{"formula": "a rearranged form of amorphous Ta2O5 with OH, after adsorbing 3.1 HF per nm²", "case": "1.27 nm² cell", "xc": "RPBE//r2SCAN+rVV10", "remark": "one patch of a glass that a learned potential made", "vacuum level shift relative to the unmodified surface, referenced to the electrostatic potential deep in the slab [eV]": 0.39}
{"formula": "AlN(10-10), with one OH on each top Al and one H on each top N, after adsorbing 4.3 HCl per nm²", "case": "cell area 0.93 nm²", "xc": "rev-vdW-DF2//r2SCAN+rVV10", "remark": "a rebuilt layer, which a real surface needn't reach; the starting surface has a lower form", "vacuum level shift relative to the unmodified surface, referenced to the electrostatic potential deep in the slab [eV]": 1.62}